a rearranged form of hydroxylated tetragonal SrTiO3(001), SrO-ended, with OH that bridge two Sr and lattice OH, after adsorbing 5.0 HCl per nm², 1.21 nm² cell by r²SCAN+rVV10 (remark: a rebuilt layer, which a real surface needn't reach) -> highest occupied level of the slab's upper half (relative to vacuum) -6.28 eV, lowest unoccupied level of the slab's upper half (relative to vacuum) -3.81 eV
reconstructed alpha-cristobalite SiO2(101) slab with NH2, 2.5 HCl per nm² adsorbed, in-plane supercell area: 1.63 nm2 by r²SCAN+rVV10 (remark: the surface is metastable, as it has a lower form) -> highest occupied level of the slab's upper half (relative to vacuum) -6.33 eV, lowest unoccupied level of the slab's upper half (relative to vacuum) -1.25 eV
Cl/GaN(10-10) with 8.1 Cl atoms nm⁻² adsorbed on the originally clean surface, in-plane supercell area: 0.99 nm2 by r²SCAN+rVV10 (remark: a rebuilt layer, which a real surface needn't reach) -> highest occupied level of the slab's upper half (relative to vacuum) -7.21 eV, lowest unoccupied level of the slab's upper half (relative to vacuum) -4.56 eV
I/InP(110) with 1.4 I atoms nm⁻² adsorbed on the originally clean surface, in-plane supercell area: 1.47 nm2 by HSE06//r²SCAN+rVV10 (remark: r2SCAN+rVV10 missed its lab check on level shifts) -> highest occupied level of the slab's upper half (relative to vacuum) -5.95 eV, lowest unoccupied level of the slab's upper half (relative to vacuum) -4.11 eV
initially bare 4H-SiC(11-20), after adsorbing 14.9 H per nm², 1.07 nm² cell by HSE06//r²SCAN+rVV10 (remark: r2SCAN+rVV10 missed its lab check on level shifts) -> highest occupied level of the slab's upper half (relative to vacuum) -5.86 eV, lowest unoccupied level of the slab's upper half (relative to vacuum) -1.90 eV
initially clean Si(111)-(2×2) adatom–rest-atom surface after adsorption of 11.7 I atoms per nm², in-plane supercell area: 1.53 nm2 by HSE06//r²SCAN+rVV10 (remark: a rebuilt layer, which a real surface needn't reach; r2SCAN+rVV10 missed its lab check on level shifts) -> highest occupied level of the slab's upper half (relative to vacuum) -5.98 eV, lowest unoccupied level of the slab's upper half (relative to vacuum) -4.98 eV
diamond (100) surface, initially bare with (2×1) symmetric dimers, with 2.0 × 10¹⁴ Cl atoms/cm² adsorbed, in-plane supercell area: 1.01 nm2 by r²SCAN+rVV10 (remark: r2SCAN+rVV10's magnetism here may be an artefact; this method missed its lab check on level shifts) -> highest occupied level of the slab's upper half (relative to vacuum) -6.04 eV, lowest unoccupied level of the slab's upper half (relative to vacuum) -4.14 eV
reconstructed clean β-Si3N4(0001) surface after adsorption of 2.7 HF molecules per nm², in-plane supercell area: 1.50 nm2 by r²SCAN+rVV10 (remark: a rebuilt layer, which a real surface needn't reach) -> highest occupied level of the slab's upper half (relative to vacuum) -6.06 eV, lowest unoccupied level of the slab's upper half (relative to vacuum) -1.95 eV
Ge(111) terminated with 1 ML H (one per top Ge atom) and carrying an extra 4.8 H/nm², in-plane supercell area: 1.25 nm2 by HSE06//r²SCAN+rVV10 (remark: a rebuilt layer, which a real surface needn't reach; r2SCAN+rVV10 missed its lab check on level shifts) -> highest occupied level of the slab's upper half (relative to vacuum) -4.80 eV, lowest unoccupied level of the slab's upper half (relative to vacuum) -3.51 eV
hydroxylated α-Al2O3(1-102), with 4.1 terminal OH and 4.1 bridging OH per nm², after adsorbing 0.8 HCl per nm², in-plane supercell area: 1.22 nm2 by HSE06//r²SCAN+rVV10 (remark: the starting surface has a lower form) -> highest occupied level of the slab's upper half (relative to vacuum) -7.50 eV, lowest unoccupied level of the slab's upper half (relative to vacuum) -1.20 eV
AlN(0001) with every outermost Al singly capped (OH:H2O = 3:1), after adsorptive uptake of 4.0 HF nm⁻², in-plane supercell area: 1.00 nm2 by r²SCAN+rVV10 (remark: a rebuilt layer, which a real surface needn't reach; the polar slab has an unscreened field; the starting surface has a lower form) -> highest occupied level of the slab's upper half (relative to vacuum) -6.76 eV, lowest unoccupied level of the slab's upper half (relative to vacuum) -2.28 eV
surface obtained from bare rutile GeO2(110) by removing 5.6 O per nm² and incorporating 2 F for every O lost, in-plane supercell area: 1.07 nm2 by HSE06//r²SCAN+rVV10 (remark: sensitive to the slab's thickness) -> highest occupied level of the slab's upper half (relative to vacuum) -10.74 eV, lowest unoccupied level of the slab's upper half (relative to vacuum) -6.22 eV
clean monoclinic WO3(001) surface after O-to-S exchange at 0.9 sites per nm², in-plane supercell area: 1.08 nm2 by r²SCAN+rVV10 -> highest occupied level of the slab's upper half (relative to vacuum) -7.93 eV, lowest unoccupied level of the slab's upper half (relative to vacuum) -6.60 eV
a rearranged form of bare monoclinic ZrO2(001), after adsorbing 8.4 HF per nm², 1.07 nm² cell by HSE06//r²SCAN+rVV10 (remark: a rebuilt layer, which a real surface needn't reach) -> highest occupied level of the slab's upper half (relative to vacuum) -8.70 eV, lowest unoccupied level of the slab's upper half (relative to vacuum) -2.98 eV
Si0.5Ge0.5(100)-(2×1) with one H per dimer atom, after taking up 3.3 HCl per nm², in-plane supercell area: 1.23 nm2 by r²SCAN+rVV10 (remark: a rebuilt layer, which a real surface needn't reach; one random arrangement of the alloy; this method missed its lab check on level shifts) -> highest occupied level of the slab's upper half (relative to vacuum) -5.50 eV, lowest unoccupied level of the slab's upper half (relative to vacuum) -3.89 eV